Computed values

Within rev-vdW-DF2, the band of the Si-O stretch of OH bonded to Si (the higher in wavenumber of 2 such; one mode per cell) at the reacting site after the step O-SiMe3* + ZrCp(NMe2)3 → O-Zr(C5H5)(NMe2)2* + SiMe3(NMe2) (earlier: SiMe3(NMe2) binds at O-H and loses NMe2 as HNMe2) on SiO$_2$(101) (α-cristobalite, 4.9 single silanols/nm²) (1.6 nm² cell) (remark: not checked against measurements; the product may have lower forms) is found to have an infrared band strength per cell for out-of-plane polarisation of 53 km/mol. Within PBEsol, the band of the rock of SiH2 bonded to Cl and Si (mixed with the motion of the slab's own bonds; one mode per cell) at the reacting site after the step SiH2Cl2(g) → SiH2Cl* + Cl* (at two neighbouring top atoms (bare Si and bare Si)) on H/Si(111) (H-capped everywhere but the reacting site) (1.2 nm² cell) (remark: not checked against measurements; the product may have lower forms) is found to have an infrared band strength per cell for out-of-plane polarisation of 0.0 km/mol. The band of the rock of CH3 bonded to Al (mixed with the bend of OH bonded to two Al; antisymmetric Al-C stretch of CH3 bonded to Al; the 3rd highest in wavenumber of 3 such; 7 modes per cell) at the reacting site after the step O-SiMe3* + Al2Me6 → O-Al2Me5* + SiMe4 (earlier: SiMe3(NMe2) binds at O-H and loses NMe2 as HNMe2) on hydroxylated α-Al$_2$O$_3$(0001) with a bridging OH density of 15.3 nm⁻² (1.4 nm² cell) was studied in r2SCAN+rVV10 (remark: not checked against measurements; the product may have lower forms; less sure, as it couples to atoms that were held), where its infrared band strength per cell for out-of-plane polarisation equals 5.2 km/mol. The band of the bend of CH bonded to two C and O (mixed with the umbrella of CH3 bonded to C; 2 modes per cell) at the reacting site before the step O-AlMe(OiPr)* + H2O → O-Al(OH)(OiPr)* + CH4 (earlier: AlMe2(OiPr) monomer binds at O-H and loses Me as CH4) on a-InGaZnO$_4$ (6.9 OH/nm²) (1.2 nm² cell) was studied in rev-vdW-DF2 (remark: not checked against measurements; one small patch, and a learned potential made the glass), where its infrared band strength per cell for out-of-plane polarisation equals 0.6 km/mol. The band of the bend of SiH bonded to three Ru (2 modes per cell) at the reacting site after the step SiH3* → SiH2* + H* (earlier: SiH4 dissociates at its bond to H) on clean Ru(0001) (1.0 nm² cell) was studied in r2SCAN+rVV10 (remark: not checked against measurements; other bonds also changed, which the equation doesn't show; the product may have lower forms), where its infrared band strength per cell for out-of-plane polarisation equals 0.0 km/mol.